monoclinic HfO2 [P2_1/c], pair made of substitutional S on the O site and substitutional S on the O site, charge +1, spin 1/2, on the O site with 3 Hf at a mean 2.08 Å and the O site with 3 Hf at a mean 2.08 Å, about C1 symmetry, nucleus: O with 4 Hf at 2.08 to 2.27 Å, 6.97 Å from the atom with the most spin / DD-PBE0 on HSE06 geometries (remark: this charge is never the stable one) / ¹⁷O isotropic hyperfine coupling constant -6.19 MHz / anisotropic ¹⁷O hyperfine coupling constant b (A∥ = a + 2b) -1.54 MHz / ¹⁷O NQCC 0.83 MHz / Voronoi spin population of the atom 0.009 electrons
β-Ga2O3, pair made of substitutional Ca on the Ga site and an O monovacancy, charge +3, spin 1, on the Ga site with 4 O at a mean 1.84 Å and the O site with 3 Ga at a mean 1.91 Å, about C1 symmetry, nucleus: O with 3 Ga at 1.84 to 1.98 Å, 2.55 Å from the atom with the most spin / HSE06 / ¹⁷O isotropic hyperfine coupling constant -14.2 MHz / anisotropic ¹⁷O hyperfine coupling constant b (A∥ = a + 2b) -10.5 MHz / ¹⁷O NQCC 3.46 MHz / asymmetry parameter η 0.06 / Voronoi spin population of the atom 0.119 electrons / local s-channel spin population (PAW-sphere projection) 0.004 electrons
ordered Hf0.5Zr0.5O2 [Pc], substitutional Sb on the Hf site, polar orthorhombic phase, Hf and Zr in alternate (001) planes, charge 0, spin 1/2, about C1 symmetry, nucleus: O with 2 Zr at 2.16 to 2.27 Å, 1 Sb at 2.17 Å and 1 Hf at 2.25 Å, 2.17 Å from the atom with the most spin / PBEsol on HSE06 geometries (remark: this charge is never the stable one) / ¹⁷O isotropic hyperfine coupling constant -65.2 MHz / anisotropic ¹⁷O hyperfine coupling constant b (A∥ = a + 2b) -16.8 MHz / ¹⁷O NQCC -2.41 MHz / Voronoi spin population of the atom 0.112 electrons
rutile TiO2 [P42/mnm], Os on Ti's site, charge +2, spin 1, about C2h symmetry, nucleus: O with 3 Ti at 1.90 to 1.97 Å, 5.44 Å from the atom with the most spin, mean of 2 alike / HSE06 / ¹⁷O isotropic hyperfine coupling constant -0.99 MHz / anisotropic ¹⁷O hyperfine coupling constant b (A∥ = a + 2b) -0.09 MHz / ¹⁷O NQCC 1.67 MHz / asymmetry parameter η 0.73 / Voronoi spin population of the atom 0.001 electrons